DFT results

- bare (110) face of molybdenum, reaction Hf(NMe2)4 → C8H23HfN4* + H* (by C-H scission; Hf(NMe2)4 = tetrakis(dimethylamido)hafnium) at a full inhibitor layer of butanal (bound by butanal → C4H7O* + ½ H2; 5.9 per nm²), less one molecule per cell,, 1.54 nm² cell, gas at 10 Pa: transition-state theory on rev-vdW-DF2//r2SCAN+rVV10 (remark: not checked against measurements; with estimated vibrations) Arrhenius activation energy of the reaction from the adsorbed state (250 °C) 2.05 eV, log10 of the rate constant of the reaction from the adsorbed state in s⁻¹ (250 °C) -10.6, log10 of the reaction probability per collision (250 °C) -24.8
- isolated Co adatom on Cu(111) whose top layer contains Al at a fraction of 1/4: RPBE (remark: the same calculation in r2SCAN+rVV10 missed its lab check on metal adatoms; the added element's arrangement is assumed) adsorption energy from the free atom (negative if bound) -2.490 eV
- Si (001) (clean, 2x1, top 3 layers Ge), reaction SiH2Cl2(g) → SiH2Cl* + Cl* (dissociative adsorption; the two halves go to facing atoms of two dimer rows) at whichever two nearby dimer atoms give the lowest path (bare Ge and bare Ge), 2.36 nm² cell: r2SCAN+rVV10 zero-point correction to the adsorption energy before reaction 0.01 eV, zero-point correction to the reaction energy (from the separated reactants to the product) 0.01 eV
- reaction Co(cyclo[CCHCHCHCH])(Cp)* → Co(Cp)* + cyclo[CCHCHCHCH]* on Co(0001): harmonic transition-state theory on rev-vdW-DF2 (remark: this method missed its lab check on barriers; the saddle has no imaginary mode on a rigid slab) log10 of the forward rate constant in s⁻¹ (200 °C) 4.9, log10 of the forward rate constant in s⁻¹ (300 °C) 6.3, log10 of the forward rate constant in s⁻¹ (400 °C) 7.4, log10 of the backward rate constant in s⁻¹ (300 °C, per site at unit coverages) 11.3
- glassy Ga2O3, O atom (bonded to 3 Ga; 2.78 Å from the defect) at an O vacancy holding one H (charge +1; as H on metal; the missing O was bonded to 3 Ga; nearest metals Ga at 1.8 Å, Ga at 2.0 Å, Ga at 2.3 Å, Ga at 3.1 Å and Ga at 3.2 Å): HSE06 on r2SCAN geometries (remark: such values missed their lab check; a learned potential made the glass) quadrupole coupling C_Q of ¹⁷O 5.55 MHz
- low-density amorphous InGaZnO4 (5.53 g/cm³) with one O atom replaced by F, mean over sites, Fermi level at the conduction band minimum, against ½F2 and ½O2: DFT-HSE06 (remark: a learned potential made the glass; not checked against measurements; some of its traps are shallow in r2SCAN, and may ionise in a larger cell) formation energy (charge -1) 0.14 eV
- gas-phase reaction GeH3(NEt2) → GeH2(NEt2) + H: a collision-limit estimate on r2SCAN-D4//PBE0-D3(BJ) (remark: not checked against measurements) log10 of an upper bound on the high-pressure rate constant in s⁻¹ (200 °C) -17.8, log10 of an upper bound on the high-pressure rate constant in s⁻¹ (300 °C) -11.7, log10 of an upper bound on the high-pressure rate constant in s⁻¹ (400 °C) -7.5
- vacuum-separated ZrO2 (011) slab containing 8 cation planes and constructed from the non-centrosymmetric orthorhombic structure (space group Pca2_1), polar axis c, at -1.5% biaxial strain, bare, faces named by its polarization as cut: r2SCAN+rVV10 (remark: not checked against measurements) energy of the equally strained crystal that it was cut from relative to the bulk monoclinic (P21/c) phase without strain 52.6 meV per cation
- AlNi [No. 221], atomic site-swapping disorder, long-range order parameter 0.91, where 1 is ordered and 0 random: DFT-PBEsol typical distance from Al to the nearest Al 2.78 Å, typical distance from Al to the nearest Ni 2.44 Å, typical distance from Ni to the nearest Ni 2.79 Å
- O⁻ formation from gaseous SbOBr2 by electron-induced ion-pair dissociation, leaving SbBr2⁺: ωB97M-V//ωB97X-D3(BJ) (remark: not checked against measurements) thermochemical threshold energy at 0 K 9.57 eV
- diamond cubic Si [No. 227], calcium at an interstitial site, charge +1, spin 1/2, about C3v symmetry, nucleus: Si with 4 Si at 2.35 to 2.36 Å, 8.07 Å from the atom with the most spin, mean of 6 alike: DFT-HSE06 (remark: probably depends on the cell's size; the isotropic part lacks core polarization) principal ²⁹Si hyperfine value (smallest in size) -13.9 MHz, principal ²⁹Si hyperfine value (middle in size) -14.0 MHz, principal ²⁹Si hyperfine value (largest in size) -14.4 MHz
- c-In2O3, nickel at the indium position, charge -1, spin 1, on the In site with 6 O at a mean 2.18 Å, about S6 symmetry, nucleus: In with 6 O at 2.15 to 2.23 Å, 3.3 Å from the atom with the most spin, mean of 6 alike: DFT-HSE06 (remark: the isotropic part lacks core polarization) principal ¹¹⁵In hyperfine value (smallest in size) -10.5 MHz, principal ¹¹⁵In hyperfine value (middle in size) -10.8 MHz, principal ¹¹⁵In hyperfine value (largest in size) -11.5 MHz
- aqueous reaction in which a water molecule, assisted by HF, cleaves the Si-Br bond of SiH3-Br, 3 further explicit waters, etchant at 1 mol/L, an alternative to the lowest path found, associative path: PBE0-D3(BJ)/SMD//B3LYP-D4 (remark: this method missed its lab check) Gibbs energy barrier at 25 °C (largest rise from the reactants or any minimum reached first) 39.8 kJ/mol
- Ru(CH3CH)(ads) → Ru(ads) + CH3CH(ads) on Ru(10-15): rev-vdW-DF2 (remark: this method missed its lab check) activation barrier from the adsorbed reactant 0.73 eV
- dissociative electron attachment to gas-phase Si(NiPr2) giving NiPr2⁻ and Si: ωB97M-V//ωB97X-D3(BJ) (remark: not checked against measurements) thermochemical threshold energy at 0 K 3.14 eV
- cyclo[CCCHCHCH]* → CCHCHCHC* on the Al-terminated (110) slab of Al3Ti: RPBE//rev-vdW-DF2 (remark: the top lies below the separated reactants or products) activation barrier from the adsorbed reactant 0.56 eV